First-principles data

Q: What does rev-vdW-DF2 on r2SCAN+rVV10 geometries give for the reaction Si-H + HBr → Si-Br + H2 of one molecule with one Si-H bond in silicon-rich hydrogenated amorphous silicon nitride (SiN:H) with 13% H (modelled as Si52N56H16) (at the bond with the lowest transition state found) (remark: barely checked against measurements; the glass is a bond-switching model; probably about 0.2 eV too low, to judge by coupled cluster on molecules; the molecule may have easier ways to react)?
A: The energy barrier relative to the most stable pre-reaction complex at the bond is 0.17 eV.